{"formula": "amorphous oxide with a metal composition of In:Ga:Zn = 1:1:4", "case": "Zn atom (neighbours O at 1.88, 1.98, 2.00 and 2.01 Å; nearest metal Ga at 2.92 Å; 2.54 Å from the defect) at an O vacancy holding two H (charge +1; as two H on metals; the missing O was bonded to 1 In and 3 Zn; nearest metals Zn at 1.8 Å, Zn at 1.9 Å, Zn at 2.1 Å, In at 2.6 Å and Ga at 3.2 Å)", "xc": "r2SCAN meta-GGA", "remark": "a learned potential made the glass; this form is never the stable one in HSE06", "local s spin magnetization inside the PAW sphere [electrons]": -0.001, "p-projected spin density integrated over the atomic PAW sphere [electrons]": -0.002, "net spin of d character in the atom's projector augmented-wave sphere [electrons]": 0.001}
{"formula": "gaseous RuMeF2", "case": "name: difluoro(methyl)ruthenium", "xc": "ωB97M-V//ωB97X-D3(BJ)", "remark": "not checked against measurements; a ground state's spin is unsure", "adiabatic ionisation potential (AIP) [eV]": 9.76}
{"formula": "bare ruthenium (0001) substrate", "case": "band of the up-and-down vibration of H bonded to three Ru (one mode per cell) at the reacting site before the step Br* + H* → HBr (earlier: HBr dissociates at a bond to H), in-plane cell area of 1.0 nm²", "xc": "r²SCAN+rVV10", "remark": "not checked against measurements", "I_IR per cell (E ⊥ surface) [km/mol]": 0.1}
{"formula": "PhEt adsorbed on hydroxylated α-Al2O3(0001), with 15.3 bridging OH per nm²", "case": "molecularly adsorbed at 0.73 per nm²", "xc": "r²SCAN+rVV10", "minimum nonbonded C(ads)···H(surf) distance [Å]": 2.38}
{"formula": "wurtzite AlN", "sg": "P63mc", "case": "N on Al's site, net spin 0 μB at charge 0 and 1 μB at charge -1, in a metastable form at charge -1", "xc": "HSE06 hybrid DFT", "remark": "a lower electronic state was found; such barriers missed their lab check, and real ones can be far lower", "classical barrier to electron trapping by the defect in charge state 0, from configuration-coordinate curves [eV]": 0.01, "Marcus barrier height for electron trapping at the defect with charge 0 [eV]": 0.06}
{"formula": "monoclinic HfO2", "sg": "P21/c", "case": "Ti on Hf's site next to a vacancy of O, charge -1, spin 1/2, on the O site with 3 Hf at a mean 2.08 Å, about C1 symmetry, nucleus: Hf with 7 O at 2.05 to 2.24 Å, 3.55 Å from the atom with the most spin", "xc": "HSE06 hybrid DFT", "remark": "hardly checked against measurements for such a metal; the isotropic part lacks core polarization", "hafnium-177 hyperfine interaction tensor eigenvalue closest to zero [MHz]": 6.51, "hafnium-177 hyperfine interaction tensor eigenvalue with the middle absolute value [MHz]": 7.10, "¹⁷⁷Hf A-tensor eigenvalue of largest magnitude [MHz]": 7.51}
{"formula": "one W atom on free-standing pristine monolayer h-BN, at 4% biaxial tension", "xc": "HSE06+rVV10 on r²SCAN+rVV10 geometries", "remark": "not checked against measurements; assumes that the spin changes freely", "energy barrier for passing through the monolayer from the landing site [eV]": 3.31}
{"formula": "amorphous oxide with a metal composition of In:Ga:Zn = 10:1:1", "case": "Ga atom (bonded to 5 O; 2.77 Å from the defect) at interstitial H (charge -1; as H on metal; nearest metals In at 1.9 Å, In at 2.0 Å, Ga at 2.8 Å, Ga at 3.0 Å and In at 3.1 Å)", "xc": "r2SCAN meta-GGA", "remark": "not checked against measurements; a learned potential made the glass; usually not the lowest form at this charge; without the cell's charged background, about 0.2 eV higher per unit of positive charge; with the core hole its sign may differ", "Ga 1s BE shift (initial state only) vs. mean Ga BE of the defect-free film [eV]": -0.04, "Ga 1s BE shift (initial state only, same atom, defective minus pristine) [eV]": 0.09}
{"formula": "Sb in place of one Ni atom 3.8 Å below the Si-terminated NiSi2(111) surface", "xc": "r²SCAN+rVV10 on rescaled rev-vdW-DF2 geometries", "remark": "the same calculation in rev-vdW-DF2 missed its lab check on pure metals; metastable, as a structure with a displaced host atom lies lower", "energy to replace one nickel atom with antimony, referred to gaseous SbH3 less 3/2 H2 and to ferromagnetic solid nickel [eV]": 4.80}
{"formula": "Mo(110) with adsorbed AlCl3 and no other surface species or termination layer", "case": "molecularly adsorbed at 0.89 per nm²", "xc": "r²SCAN+rVV10", "remark": "this method missed its lab check; at best metastable, as a reacted form is lower in r2SCAN+rVV10", "E(adsorbate/surface) − E(surface) − ½E(Al2Cl6) [eV]": -2.03}
{"formula": "amorphous InGaZnO4 of low density (5.24 g/cm³)", "case": "Zn atom (bonded to 4 O; 3.39 Å from the defect) at an O vacancy holding one H (charge +1; as H on metal; the missing O was bonded to 1 Ga and 2 Zn; nearest metals Ga at 1.6 Å, Zn at 2.0 Å, Zn at 2.1 Å, Zn at 3.4 Å and Ga at 3.6 Å)", "xc": "HSE06 on r²SCAN geometries", "remark": "such values missed their lab check; a learned potential made the glass", "QCC C_Q for Zn-67 [MHz]": -18.4}
{"formula": "S substituting for Si at the (101) twin boundary in MnP-type NiSi", "case": "one solute atom per 1.01 nm²", "xc": "r2SCAN meta-GGA", "remark": "not checked against measurements; the fracture surfaces are metastable", "ΔW_sep per solute atom (Rice-Wang), solute at the most stable site of either fracture surface, negative for embrittlement [eV]": -2.32, "change in ideal work of separation per area, solute in its most stable free-surface site on either side [J/m^2]": -0.37, "FS segregation energy of the solute from a substitutional site in bulk NiSi, minimum-energy site on either fracture surface (negative = bound) [eV]": -2.64}
{"formula": "gas-phase reaction Co(SiH3)(CO)4 → Co(SiH3)(CO)3 + CO", "xc": "ωB97M(2)//PBE0-D3(BJ)", "remark": "this method missed its lab check", "bond dissociation enthalpy, ΔH_298 [kJ mol⁻¹]": 166.7}
{"formula": "Ni on W's site in free-standing monolayer 2H-WS2", "xc": "rev-vdW-DF2", "remark": "not checked against measurements", "formation energy of the uncharged defect relative to face-centred cubic nickel and body-centred cubic tungsten [eV]": 4.35}
{"formula": "water-induced splitting of the Si–N linkage of Si(NH2)2(OH)-N(SiH3)2 (a molecular model of silicon nitride) in aqueous media", "case": "associative pathway in pure water, 3 extra explicit H2O", "xc": "ωB97M-V/C-PCM//B3LYP-D4", "remark": "this method missed its lab check", "complexation free energy at 25 °C (reactant complex minus separated reactants) [kJ mol⁻¹]": 15.5, "Gibbs activation energy ΔG‡ of TS1 measured from the separate reactants (2 H transfers with formation of the Si-O bond, 25 °C) [kJ mol⁻¹]": 65.9, "Gibbs free energy change for forming the intermediate adduct from the separated reactants at 25 °C [kJ mol⁻¹]": 11.0, "free energy at 25 °C of the transition state TS2 for Si–N cleavage with 2-fold H transfer relative to the reactants at infinite separation [kJ mol⁻¹]": 59.9, "Gibbs free energy change from the separated reactants to the product complex at 25 °C [kJ mol⁻¹]": -24.5}
{"formula": "anatase TiO2 supercell of 8 formula units with 2 Ti replaced by Al and 1 O vacancy", "case": "lowest arrangement found, (101) film at +2% biaxial strain, space group P-1, the ideal anatase cell's axes", "xc": "PBEsol on r²SCAN+rVV10 geometries", "remark": "not checked against measurements; for one orientation of the dopants", "average BEC of Al along a [e]": 3.40, "average Born effective charge of Al along the b axis [e]": 2.77, "average c-axis Born charge of aluminum [e]": 3.65, "average BEC of Ti along a [e]": 5.21, "average Born effective charge of Ti along the b axis [e]": 5.09, "average c-axis Born charge of titanium [e]": 4.84}
{"formula": "yttrium aluminum garnet (Al5Y3O12)", "case": "tungsten atom occupying an yttrium lattice site", "xc": "HSE06 hybrid DFT", "minimum W–O interatomic distance in charge state +3 [Å]": 2.03, "W dopant offset from the lattice site at q = +3 [Å]": 0.01, "minimum W–O interatomic distance in charge state +2 [Å]": 2.08, "W dopant offset from the lattice site at q = +2 [Å]": 0.00, "minimum W–O interatomic distance in charge state +1 [Å]": 2.17, "W dopant offset from the lattice site at q = +1 [Å]": 0.00}
{"formula": "amorphous In-Ga-Zn oxide (In:Ga:Zn = 1:1:2)", "case": "Ga atom (neighbours O at 1.80, 1.80, 1.85 and 1.91 Å; nearest metal Zn at 2.98 Å; 2.42 Å from the defect) at interstitial H (charge +1; as a hydroxyl; nearest metals Ga at 2.4 Å, Zn at 2.5 Å, Ga at 3.2 Å, In at 3.3 Å and In at 3.6 Å)", "xc": "r2SCAN meta-GGA", "remark": "such values missed their lab check; a learned potential made the glass; the sign means little, as η is near 1", "⁷¹Ga C_Q [MHz]": 15.8, "EFG tensor asymmetry": 0.99}
{"formula": "oxygen-deficient Pb-doped rutile TiO2 (1 Ti-site Pb and 1 O vacancy in 12 f.u.)", "case": "lowest-energy config. found, stress = 0, SG Pm, ideal rutile axes a ≤ b", "xc": "r²SCAN+rVV10", "remark": "not checked against measurements; the rutile cell is partly reconstructed; the rutile cell can't hold a distortion that may lower it; the cell is polar, so this may be a frozen ferroelectric's response; undoped rutile TiO2 comes out much too soft; includes local shifts around the defects", "P_ion (formal charges) [μC/cm²]": 15.1}
{"formula": "beta-Ga2O3", "sg": "C2/m", "case": "vacancy of Ga, on the Ga site with 4 O neighbours at a mean 1.84 Å, net spin 2 μB at charge -1 and 1 μB at charge -2, in a metastable form at charge -2", "xc": "DD-r²SCAN", "remark": "one charge is never the lowest (negative U); such values missed their lab check", "FWHM at 0 K of the luminescence from electron capture by a centre of charge -1 [eV]": 0.59}
{"formula": "ordered Hf0.5Zr0.5O2", "sg": "Pc", "case": "gallium atom occupying a hafnium lattice site, polar orthorhombic phase, Hf and Zr in alternate (001) planes, charge -1, atom: O with 1 Ga at 2.10 Å, 2 Zr at 2.11 to 2.26 Å and 1 Hf at 2.29 Å, 2.1 Å from the defect", "xc": "r2SCAN meta-GGA", "ground-state q_Bader(O) [e]": -1.34, "Bader charge difference Δq of O (defective minus pristine crystal) [e]": 0.01}
{"formula": "decomposition of chemisorbed or physisorbed Al(CH3)3F to surface-bound Al(CH3)3 and F on Al/Ir-terminated IrAl(110)", "xc": "harmonic transition-state theory on r²SCAN+rVV10//rev-vdW-DF2", "remark": "the same calculation in rev-vdW-DF2 missed its lab check on barriers", "log10 k_fwd (s⁻¹) at 200 °C": -5.5, "log10 k_fwd (s⁻¹) at 300 °C": -2.2, "log10 k_fwd (s⁻¹) at 400 °C": 0.1}
{"formula": "Pd single atom + V_Se(top) + V_Se(bottom), same column, in free-standing 1H-WSe2 monolayer", "case": "as adsorbed", "xc": "r²SCAN+rVV10", "remark": "this method missed its lab check", "out-of-plane distance from the centre plane of the sheet [Å]": 2.07}
{"formula": "the reaction WO* → W* + O* on Si-terminated tetragonal WSi2(112)", "xc": "RPBE//rev-vdW-DF2", "remark": "the saddle has no imaginary mode on a rigid slab; a much lower path may exist", "E_TS − E_IS, with the adsorbed reactant as initial state [eV]": 2.04}
{"formula": "gaseous Si(NH2)3⁻", "case": "singlet, anion of: triamidosilicon", "xc": "ωB97X-D3(BJ)", "Hirshfeld charge on Si [e]": -0.15, "Hirshfeld charge of the most electron-rich amido ligand [e]": -0.29, "most positive Hirshfeld fragment charge of an amido ligand [e]": -0.27}
{"formula": "gas-phase dissociation (CF3)2C=CH2⁺ → (CF3)2CCH⁺ + H", "case": "parent molecule: hexafluoroisobutene", "xc": "ωB97M-V//ωB97X-D3(BJ)", "remark": "not checked against measurements", "fragmentation energy at 0 K [eV]": 3.14}
{"formula": "monoclinic ZrO2", "case": "ruthenium at an interstitial site", "xc": "DD-RSH-CAM", "remark": "a lower state may be missing; less sure for a partly filled d or f shell; this method missed its lab check", "trap level E_t − E_v (3+/4+) [eV]": 1.79, "trap depth E_c − E_t (3+/4+) [eV]": 4.50, "trap level E_t − E_v (2+/3+) [eV]": 2.35, "trap depth E_c − E_t (2+/3+) [eV]": 3.93, "trap level E_t − E_v (+/2+) [eV]": 3.59, "trap depth E_c − E_t (+/2+) [eV]": 2.70}
{"formula": "NH2/NH-terminated amorphous Si3N4 (4.3 NH2/nm², 4.3 NH/nm²)", "case": "reaction [C4H7O2]* + Ru(EtCp)2 → EtCp* + [C4H7O2]Ru(EtCp) (Ru(EtCp)2 = bis(ethylcyclopentadienyl)ruthenium) at a full inhibitor layer of butanoic acid (bound by nPrCOOH + NH2* → C4H7O2* + NH3; 4.3 per nm²), less one molecule per cell,, supercell area 1.16 nm², p_gas = 10 Pa", "xc": "transition-state theory on ωB97M-V//r²SCAN+rVV10", "remark": "not checked against measurements; from a constrained structure, not a true saddle; its edge-sharing tetrahedra may be unusually reactive; one patch of a glass that a learned potential made; the slab has a lower form; with estimated vibrations", "log k (base 10, k in s⁻¹) for the surface reaction from the adsorbed state at 250 °C": -38.9}
{"formula": "EI fragmentation Mo(CO)5(OH2) + e⁻ → [CO]⁺ + Mo(CO)4(OH2) + 2e⁻ (gas phase)", "xc": "B2GP-PLYP-D3(BJ)//ωB97X-D3(BJ)", "remark": "not checked against measurements", "thermodynamic energy threshold E_thr at 0 K [eV]": 15.54}
{"formula": "amorphous oxide with a metal composition of In:Ga:Zn = 5:1:6", "case": "O atom (bonded to 3 In; 3.16 Å from the defect) at an O vacancy (charge 0; the missing O was bonded to 2 In and 2 Zn; nearest metals In at 1.4 Å, Zn at 2.2 Å, Zn at 2.6 Å, Zn at 2.6 Å and In at 2.7 Å)", "xc": "r2SCAN meta-GGA", "remark": "not checked against measurements; a learned potential made the glass; with the core hole its sign may differ", "O 1s BE shift (initial state only) vs. mean O BE of the defect-free film [eV]": -0.33, "O 1s BE shift (initial state only, same atom, defective minus pristine) [eV]": -0.31}
{"formula": "dissociation of aqueous [Sb(OH)5(H2O)] into H⁺ and [Sb(OH)6]⁻", "xc": "r²SCAN-D4/SMD//B3LYP-D4 with no outer waters and a literature proton hydration energy", "remark": "the same calculation in ωB97M-V/SMD missed its lab check; the method's mean absolute error on like measurements is 4.0 log units", "pKa (25 °C)": 1.4}
{"formula": "gaseous Mo(CH3O)(OH)Br2", "xc": "ωB97M-V//ωB97X-D3(BJ)", "remark": "the singlet is spin-contaminated, so the true gap may be twice this", "ΔE(triplet → singlet) [kJ mol⁻¹]": 35.5}